DFT results

We ran r²SCAN on Ca2PdAu [P4/mmm] and found that its electric field gradient Vzz at Au is 1.28 ×10²¹ V/m², its asymmetry parameter of the electric field gradient at Au is 0.00, its abs(CQ) for Au is 16.9 MHz and its Au NQR frequency ν_NQR (highest line) is 8.44 MHz.

When Cs2PtHgH6 [P-3m1] is calculated with r²SCAN, the electric field gradient Vzz at Hg is -12.9 ×10²¹ V/m² and the asymmetry parameter of the electric field gradient at Hg is 0.00.

We ran r²SCAN on Sc2PtSn [P21/m] and found that its electric field gradient Vzz at Pt is 12.7 ×10²¹ V/m² and its asymmetry parameter of the electric field gradient at Pt is 0.21.

When PdPtB [P2/m] is calculated with r²SCAN, the electric field gradient Vzz at Pd is -5.78 ×10²¹ V/m², the electric field gradient Vzz at Pt is -15.5 ×10²¹ V/m² and the asymmetry parameter of the electric field gradient at Pt is 0.63.